With r2SCAN meta-GGA, we obtain for FeCo5Ga6 (space group Immm) a formation energy per atom of -0.1 eV per atom.
With r2SCAN meta-GGA, we obtain for Sr3HfO5 (space group Fm-3m) a cell volume per atom of 19 Å³/atom.
With r2SCAN meta-GGA, we obtain for the (10-12) Ta2B2C surface (space group P-6m2) a γ_surf of 3.3 J m-2.
With r2SCAN meta-GGA, we obtain for the (110) ZrTiVMn3 surface (space group P4mm) a work function Φ of 4.2 eV.
With HSE06 fit to orders, we obtain for T-La2CuO4 (space group I4/mmm) (transition: Néel) a T_N^MF (HSE06, energy mapping) of 632 K, a paramagnetic Curie temperature θ_p by energy-mapping analysis with HSE06 of -781 K, a width of the magnon spectrum from mapping HSE06 energies of magnetic orders onto a spin model of 329 meV and a HSE06 magnon velocity v_m by the energy-mapping method of 122.4 km/s.
Calculations on hexagonal cobalt(II) oxide with r2SCAN+U+rVV10 yield a net spin moment of 0.0 μ_B/atom.
With r2SCAN+U, we obtain for KV4O8(PO4)·4H2O (space group P2/c) a formation energy per atom of -1.9 eV per atom.
Calculations on ordered GeTe0.75S0.25 (space group R3m) with HSE06 hybrid DFT yield a calculated direct band gap of 0.26 eV and a calculated band gap with SOC of 0.19 eV.
Calculations on BaMg3O4 (space group Cm) with r2SCAN meta-GGA yield a mass density of 3.84 g cm⁻³, an E_compound − E_competing phases of 257 meV per atom and a cohesive energy of the solid of 4.98 eV per atom.
Calculations on the (0001) Co2Pt surface (space group P-3m1) with r2SCAN meta-GGA yield a γ_surf of 1.7 J m-2.
Calculations on MoSi2O6 (space group C2/m) with r2SCAN+rVV10 yield a mass density of 3.74 g cm⁻³, an E_compound − E_competing phases of 104 meV per atom and a cohesive energy of the solid of 6.29 eV per atom.
With r2SCAN+U, we obtain for Li2V(PO4)F2 (space group Pnma) a calculated band gap of 1.8 eV.
Calculations on MnAl (space group I41/amd) with r2SCAN meta-GGA yield a maximum magnetic moment on an individual atom of 3.17 μB, a J_s of 1.26 T, an abs(P(E_F)) of 36 % and an energy advantage of parallel spin alignment over the best alternative arrangement of 42.3 meV per magnetic atom. In the lab, MnAl (phase not stated) shows a saturation magnetisation of 0.73 T. In the lab, MnAl (τ, P4/mmm) shows an ordered moment of 1.94 μB (for Mn).
With r2SCAN meta-GGA, we obtain for Ti2GeO2 (space group Pnma) a mass density of 5.52 g cm⁻³, an E_compound − E_competing phases of 299 meV per atom, a cohesive energy of the solid of 5.78 eV per atom and a N(E_F) of 0.38 per eV per atom.
Calculations on Y3TiO6 (space group Ia-3) with r2SCAN+U (remark: the magnetic order is undecided) yield a net spin moment of 0.1 μ_B/atom.
Calculations on Cu2CoScO5 (space group Cmce) with r2SCAN+U yield a net spin moment of 0.0 μ_B/atom.